First-principles data

Calculations on Mo(NtBu)2(NMe2)2 adsorbed on dried amorphous SiO2, with strained, exposed Si and 1.4 free OH per nm² (associative (non-dissociative) adsorption at 0.34 nm⁻²) with r2SCAN+rVV10 (remark: one small patch, and a learned potential made the glass; the surface is metastable, as it has a lower form) yield a shortest bond from adsorbate Mo to surface O of 2.09 Å, a shortest bond from adsorbate N to surface Si of 1.86 Å, a largest change in Mo-N bond length on adsorption of 0.265 Å, a largest change in C-N bond length on adsorption of 0.043 Å and a largest change in C-H bond length on adsorption of -0.012 Å.